With DFT (PBEsol), we obtain for the (0001) surface of Ca3WN3 (P63/m) (7.5 Å film) a work function φ of 2.71 eV. With r²SCAN+D3(BJ), we obtain for a two-dimensional structure of Hf2S2Se4V (#8) (2L) an average distance from each atom to its closest neighbor of 2.518 Å, a vertical height h between the lowest and highest atoms of 9.341 Å and an average layer spacing d_avg of 6.120 Å. Calculations on Mn2Rh3Sb (#164) with DFT (PBEsol) yield a lattice parameter along the a axis of 4.342 Å and a c lattice constant of 5.356 Å. Calculations on the (001) surface of Hf4AuS8 (F-43m) (10.4 Å film) with DFT (PBEsol) yield a work function φ of 4.74 eV.